Crystal & Symmetry & Method & Formation enthalpy [eV per atom] \\
\hline
CdSrO2 & Fd-3m & DFT-r2SCAN & -2.10 \\
HgGa2Al2 & R-3m & r2SCAN+rVV10 & 0.12 \\